DFT results

ZnO [P63mc], wurtzite structure, in shear on (0001) along [1-100], other stresses relaxed by DFT-PBEsol (remark: not checked against measurements) => engineering shear strain γ at the ideal shear strength 33.3 %
interstitial Cu in amorphous GeSe2, +1 charge state, average over supercells by PBEsol on r2SCAN geometries (remark: not checked against measurements; a learned potential made the glass; the guest binds to a flaw of the glass in some cells) => barrier to diffuse 10 Å from its lowest-energy site 0.83 eV
W(110)–amorphous Al2O3–W(110) junction with O added at an areal density of 6.2 nm⁻², O atom (bonded to 4 Al at 1.78 to 1.95 Å; 3.3 Å into the amorphous Al2O3 from the electrode's outer plane) in a stack by LAK ΔSCF on r2SCAN geometries (remark: atoms' shifts narrowly missed their lab check; one small model of the interface; the stack has a lower, rebuilt form; the oxide's binding energies are probably too high) => O 1s binding energy relative to the Fermi level, calibrated to one measured line 532.45 eV
4H-SiC (P63mc) with In on 6.25% of the Si sites (3.0×10²¹ cm⁻³), periodic array of neutral dopants, site beside 4 C (hexagonal), at the undoped r2SCAN lattice, site symmetry 3m, no spin-orbit coupling by LAK on r2SCAN geometries (remark: not checked against measurements; another form is close in energy, and other methods may prefer it; its carriers are neither clearly free nor bound) => energy shift of the lowest minority-spin split CBM level relative to the undoped host -0.050 eV, spectral weight, lowest split CBM level (minority spin) 23 %, doping-induced energy shift of the second-lowest CBM sublevel, minority spin 0.122 eV, spectral weight of the second-lowest CBM-derived level (minority spin) 33 %, shift on doping of the third-lowest level into which the conduction band edge splits (minority spin) 0.376 eV, spectral weight of the third-lowest level into which the conduction band edge splits (minority spin) 27 %
a single Ru adatom on Cu(111) with In in a quarter of its top layer by transition-state theory on r2SCAN+rVV10 (remark: not checked against measurements; functionals disagree on its spin; the added element's arrangement is assumed) => k_hop per path along the easiest direction (T = 25 °C) 7.0 s⁻¹, k_hop per path along the easiest direction (T = 100 °C) 1500 s⁻¹, k_hop per path along the easiest direction (T = 250 °C) 640000 s⁻¹, k_hop per path along the easiest direction (T = 400 °C) 1.9e+07 s⁻¹
dissociative electron ionisation of an isolated GeOBr molecule into GeBr⁺, atomic oxygen and 2 outgoing electrons by CCSD(T)//ωB97X-D3(BJ) (remark: not checked against measurements) => 0 K thermochemical limit for the reaction 11.42 eV
the gas-phase dissociative electron attachment e⁻ + TaCl5(C2H4) → TaCl4(C2H4) + Cl⁻ by PBE0-D3(BJ)//ωB97X-D3(BJ) (remark: not checked against measurements) => 0 K thermochemical limit for the reaction -0.13 eV
Si-I, Sn_Si–V_Si center, charge 0, spin 1, about D3d symmetry, nucleus: Sn with 6 Si at 2.86 Å, part of the defect, 2.86 Å from the atom with the most spin by r2SCAN on HSE06 geometries (remark: the ground state is unsure) => Voronoi spin population of the atom -0.034 electrons